Simulation summary

At the HISS level, the (0001) facet of Ir (space group P6_3/mmc) (d_slab = 15.5 Å) (remark: doubtful: it includes the strain energy of another functional's geometry) shows a surface energy γ of 3.20 J/m2.
At the PET-OMat-S (machine-learned potential) level, the (110) surface of Ba2HoTaO6 (space group Fm-3m) (5.9 Å film) shows a surface energy γ of 1.19 J/m2.
At the DFT-HSE06 level, the (010) surface of Zr4BTe4 (space group C2/m) (7.5 Å film) (remark: doubtful: it includes the strain energy of another functional's geometry) shows a surface energy γ of 1.12 J/m2.
At the DFT-PBEsol level, the (10-10) facet of Zn3AuPt2Y3 (space group P-62m) (d_slab = 12.6 Å) shows a surface energy γ of 1.63 J/m2.
At the optB88-vdW level, the (100) facet of VNbB (space group I4/mmm) (d_slab = 8.2 Å) (remark: doubtful: it includes the strain energy of another functional's geometry) shows a surface energy γ of 3.38 J/m2.
According to DFT-PBEsol, the (100) facet of Mo3Ti2 (space group C2/m) (d_slab = 6.3 Å) has a surface energy γ of 2.55 J/m2.
At the MACE-MPA-0 (machine-learned potential) level, the (10-11) surface of Mn2Te3 (space group P63/mcm) (4.0 Å film) shows a surface energy γ of 0.28 J/m2.
According to DFT-r2SCAN, the (010) facet of Al2Ca3Ge4 (space group C2/m) (d_slab = 6.1 Å) has a surface energy γ of 0.99 J/m2.
According to PET-OMat-S (machine-learned potential), the (10-10) facet of Sn3Ni2RhSc3 (space group P-62m) (d_slab = 12.6 Å) has a surface energy γ of 1.38 J/m2.
At the DFT-r2SCAN level, the (110) facet of Ga2Au8Mg (space group C2/m) (d_slab = 7.7 Å) (remark: doubtful: it includes the strain energy of another functional's geometry) shows a surface energy γ of 0.86 J/m2.
According to WC, the (100) surface of MgScHf (space group P4/nmm) (11.1 Å film) (remark: doubtful: it includes the strain energy of another functional's geometry) has a surface energy γ of 1.53 J/m2.
At the r²SCAN+D3(BJ)-ATM level, the (010) facet of Tl3Fr2I5 (space group C2/m) (d_slab = 7.6 Å) shows a surface energy γ of 0.19 J/m2.
At the DFT-r2SCAN level, the (100) surface of Al2BP2As (space group I-4m2) (5.5 Å film) shows a surface energy γ of 1.00 J/m2.
At the DFT-r2SCAN level, the (11-20) surface of InBiTe2 (space group R3m) (6.6 Å film) shows a surface energy γ of 0.31 J/m2.
According to HSE12, the (110) facet of CrMo3Nb4 (space group P4/mmm) (d_slab = 4.5 Å) (remark: doubtful: it includes the strain energy of another functional's geometry) has a surface energy γ of 2.55 J/m2.
According to DFT-r2SCAN, the (11-20) facet of SnCu2Sr (space group R-3m) (d_slab = 6.7 Å) has a surface energy γ of 0.92 J/m2.
At the HSE12s level, the (010) facet of SnIn2Pd2RhY3 (space group Amm2) (d_slab = 6.6 Å) (remark: doubtful: it includes the strain energy of another functional's geometry) shows a surface energy γ of 1.38 J/m2.
At the DFT-HSE06 level, the (010) surface of MgRuIn2 (space group Cmcm) (10.5 Å film) (remark: doubtful: it includes the strain energy of another functional's geometry) shows a surface energy γ of 0.75 J/m2.
According to r²SCAN+SOC, the (110) facet of AlRu2Mo (space group P4/mmm) (d_slab = 4.2 Å) (remark: doubtful: it includes the strain energy of another functional's geometry) has a surface energy γ of 2.53 J/m2.
According to DFT-PBEsol, the (010) facet of TaInBaO5 (space group C2/c) (d_slab = 9.7 Å) has a surface energy γ of 1.86 J/m2.
At the rev-vdW-DF2 level, the (100) surface of CsCdInP2 (space group C2/m) (6.8 Å film) (remark: doubtful: it includes the strain energy of another functional's geometry) shows a surface energy γ of 0.33 J/m2.
At the r²SCAN+D3(BJ)-ATM+SOC level, the (110) facet of In4La5Sr (space group P4/mmm) (d_slab = 11.0 Å) (remark: doubtful: it includes the strain energy of another functional's geometry) shows a surface energy γ of 0.82 J/m2.
At the DFT (LDA) level, the (001) surface of BaIn4Bi2 (space group P42/mnm) (8.0 Å film) (remark: doubtful: it includes the strain energy of another functional's geometry) shows a surface energy γ of 0.43 J/m2.
At the DFT-PBEsol level, the (100) surface of In2PSb (space group C2) (17.5 Å film) shows a surface energy γ of 0.56 J/m2.
According to PET-OMat-S (machine-learned potential), the (100) facet of Ni2PtRu3 (space group Pmma) (d_slab = 7.4 Å) has a surface energy γ of 2.36 J/m2.
According to EAM (force field), the (001) facet of Ni4Co4Fe (space group I4/mmm) (d_slab = 3.5 Å) has a surface energy γ of 1.99 J/m2.
According to DFT-r2SCAN, the (100) surface of Ag2GeS2Te (space group Imm2) (6.2 Å film) has a surface energy γ of 0.32 J/m2.
According to DFT-PBEsol, the (001) facet of PtVB (space group Cmcm) (d_slab = 4.4 Å) has a surface energy γ of 3.16 J/m2.
At the HSE03 level, the (100) facet of CuIr (space group C2/m) (d_slab = 10.7 Å) (remark: doubtful: it includes the strain energy of another functional's geometry) shows a surface energy γ of 1.83 J/m2.
At the DFT-PBEsol level, the (010) facet of HgAg2SiSe3Te (space group Cm) (d_slab = 4.2 Å) shows a surface energy γ of 0.29 J/m2.
According to DFT-r2SCAN, the (11-20) facet of SnCuZr (space group P-6m2) (d_slab = 8.8 Å) has a surface energy γ of 1.51 J/m2.
At the PET-OMAD-S (machine-learned potential) level, the (10-10) surface of MgYAl (space group P63/mmc) (4.4 Å film) shows a surface energy γ of 1.31 J/m2.